At the r2SCAN+rVV10 level, wurtzite ZnO with Ca on 25% of the cation sites ((0001) film at -3% biaxial strain, one quasi-random Zn36Ca12O48 cell) (remark: this method missed its lab check) shows an ε$_{∞}$ perpendicular to c of 3.91 and an ε$_{∞}$ parallel to c of 4.02. According to DFT-HSE06, wurtzite-type GaN substituted with magnesium on 12.5% of the cation sites and compensating nitrogen vacancies on 4.17% of the nitrogen sites (stress-free, one quasi-random Ga42Mg6N46 cell) (remark: the same calculation in r2SCAN+rVV10 missed its lab check) has an ε$_{∞}$ perpendicular to c of 5.16 and an ε$_{∞}$ parallel to c of 5.26. According to DFT-HSE06, wurtzite AlN alloyed with Er at 4.17% of the cation sites (stress-free, one quasi-random Al46Er2N48 cell) (remark: the same calculation in r2SCAN+rVV10 missed its lab check) has an ε$_{∞}$ perpendicular to c of 4.24 and an ε$_{∞}$ parallel to c of 4.41. At the DFT (LDA) level, wurtzite AlN alloyed with B at 2.08% of the cation sites (stress-free, one quasi-random Al47BN48 cell) (remark: the same calculation in r2SCAN+rVV10 missed its lab check) shows an ε$_{∞}$ perpendicular to c of 4.47 and an ε$_{∞}$ parallel to c of 4.69.